DFT results

When monoclinic In2Si2Te3S3 (Cm, monoclinic) is calculated with r2SCAN (remark: doubtful: it includes the strain energy of another functional's geometry), the energy of mixing from InSiTe3 and InSiS3 in the P-31m structure is 21.54 meV/atom.